Calculated properties

Crystal; Space group; Method; Remark; Highest zone-center phonon frequency [cm⁻¹]
Nb3AlC2N2; No. 8; PET-OMat-S (machine-learned potential); without LO-TO splitting; 595
CoPt3GeSi3; No. 6; PET-OMat-S (machine-learned potential); without LO-TO splitting; 397